Calculated properties

- Ti3Pt (space group Pm-3n), molybdenum substitutional on platinum (Mo_{Pt}), 1/8 substitution: DFT (LDA) (remark: doubtful: it includes the strain energy of another functional's geometry) substitution energy 2.9 eV
- Mn3Ni2 (space group P4/mmm), (110) surface plane, t_film = 7.8 Å: r2SCAN+rVV10 net moment 2.7 μB/atom